First-principles data

## InAlGa2As4 in P-42m
r2SCAN results
cell volume per atom: 24 Å³ per atom

## GeSnSSe in No. 160
PBEsol results
remark: doubtful: it relaxed to a cell whose proportions differ from the given one's by over 8%
cell volume per atom: 23 Å³ per atom